Simulation summary

WC gives a 2D sheet of magnesium chloride (MgCl₂) (remark: without LO-TO splitting) a top zone-centre optical mode of 409 cm⁻¹.
EAM (force field) gives Pd₂PtNi₉ (P4/mmm) (remark: without LO-TO splitting) a top zone-centre optical mode of 284 cm⁻¹.